Simulation summary

## ZnO(0001) (wurtzite, hydroxylated, 5.6 bridging OH/nm²), surface Zn atom (bonded to 3 O, and to O of the adsorbate; 1.2 Å below the adsorbate-free surface's top heavy atom) beside the adsorbed product of the step O-Sn(OMe)3* + H2O → O-Sn(OH)(OMe)2* + MeOH (earlier: Sn(OMe)4 monomer binds at O-H and loses OMe as MeOH), surface coverage 0.92 nm⁻²
r2SCAN ΔSCF on r2SCAN+rVV10 geometries results
remark: its lab check passed, but had no case like this; the slab has an unscreened polarization field; the slab's own field lowers the top's lines by roughly 0.2 eV against the substrate's; the product may have lower forms
XPS chemical shift of Zn 2p3/2 from the substrate component: 0.31 eV
Zn 2p3/2 XPS shift due to initial-state effects, measured from the substrate's own peak: 0.11 eV

## zinc-blende ZnS(110), with one H2S for each top Zn, a third of them split into SH and H, surface Zn atom (bonded to 3 S, and to Br of the adsorbate; 2.0 Å below the adsorbate-free surface's top heavy atom) beside reacted HBr (split into Br (on Zn) and H (on S)), coverage 0.82 per nm²
HSE06 ΔSCF on r2SCAN+rVV10 geometries results
remark: its lab check passed, but had no case like this; the surface is metastable, as it has a lower form; other products may be lower
XPS chemical shift of Zn 2p3/2 from the substrate component: -0.15 eV

## bare Si0.5Ge0.5(100), with buckled dimers (p(2×2)), Zn atom (in C2H5Zn; bonded to C, and to Ge of the surface) of reacted ZnEt2 (split into C2H5Zn (on Ge) and C2H5 (on Si)), coverage 0.82 per nm²
PBEsol ΔSCF on r2SCAN+rVV10 geometries results
remark: not checked against measurements; one random arrangement of the alloy; other products may be lower
Zn 2p3/2 core-level binding-energy shift relative to Zn with 2 C neighbours in gaseous DEZ: -1.06 eV

## adsorbate-free Pt (111) facet, Zn atom (bonded to 3 Pt of the surface) of the adsorbed product of the step ZnEt* → Zn* + Et* (earlier: ZnEt2 dissociates at its bond to Et), surface coverage 0.94 nm⁻²
r2SCAN ΔSCF on r2SCAN+rVV10 geometries results
remark: not checked against measurements; the program warned about the relaxation's electronic state; the product may have lower forms
work-function-corrected Zn 2p3/2 core-level shift relative to Zn bonded to 2 C in gaseous ZnEt2 (adsorbate-free surface Φ added): -1.77 eV
initial-state part of the Zn 2p3/2 shift (relative to Zn bonded to 2 C in gaseous ZnEt2, after adding the adsorbate-free surface's work function): 1.36 eV
final-state (screening) part of the Zn 2p3/2 shift (relative to Zn bonded to 2 C in gaseous ZnEt2, after adding the adsorbate-free surface's work function): -3.13 eV